Calculated properties

wurtzite ZnO (P63mc), (10-10) surface, 11.4 Å film | GGA-PBE | surface energy 0.84 J/m²